Calculated properties

Cd₆SSe₂Te₃ (Pmm2), neutral Te(Cd) defect (site 1 of 4), 24-atom cell by r2SCAN+D3(BJ) (remark: doubtful: the moment doesn't fit the electron count, so bands are partly filled on this k-mesh) => M_tot per cell 0.666 μ_B, largest on-site spin moment 0.217 μ_B
In₃Mg₂S₈Ti (R3̄m), neutral v(S) defect (next to 3 In and 1 Mg), 28-atom cell by r²SCAN => M_tot per cell 2 μ_B, largest on-site spin moment 0.834 μ_B
Mg₃Nb₆O₁₁ (P3̄m1), Se(Mg) defect (6-fold site), 1 in 6 by r²SCAN => M_tot per cell 2 μ_B, largest on-site spin moment 0.122 μ_B
GdNiSb (F-43m), Hf substituting for Gd, 1 in 8 by HLE16 (remark: doubtful) => M_tot per cell 47.78 μ_B, largest on-site spin moment 6.504 μ_B
chalcostibite copper antimony disulfide (Pnma), Ti(Cu) defect, 1 in 8 by r2SCAN+rVV10 (remark: doubtful: the moment doesn't fit the electron count, so bands are partly filled on this k-mesh) => M_tot per cell 0.778 μ_B, largest on-site spin moment 0.614 μ_B
TiO2-II (Pbcn), Cu substituting for Ti, 6.25% Cu by LDA => M_tot per cell 1 μ_B, largest on-site spin moment 0.427 μ_B
ordered Ga₀.₆₂₅Al₀.₃₇₅Sb (Cm), neutral Sb(Ga) defect (site 3 of 5), 48-atom cell by PBEsol (remark: doubtful) => M_tot per cell 0.371 μ_B, largest on-site spin moment 0.037 μ_B
AgAlCr₄S₈ (F4̄3m), neutral v(Cr) defect, 28-atom cell by SCAN+rVV10 (remark: not the ground state) => M_tot per cell 18 μ_B, largest on-site spin moment 2.983 μ_B